Q: What does LAK on r2SCAN geometries give for a Zn atom (bonded to 5 O; 3.92 Å from the defect) at an O vacancy holding one H (charge -1; as H on metal; the missing O was bonded to 1 In and 3 Zn; nearest metals In at 1.4 Å, Zn at 2.2 Å, Zn at 2.4 Å, Zn at 3.0 Å and In at 3.2 Å) in InGaZnO₄ (amorphous) (remark: such values missed their lab check; a learned potential made the glass; metals trap two of the electrons, and in HSE06 such forms are almost never as stable as charge +1; includes a lasting rearrangement of the glass)?
A: The C_Q(⁶⁷Zn) is 26.5 MHz.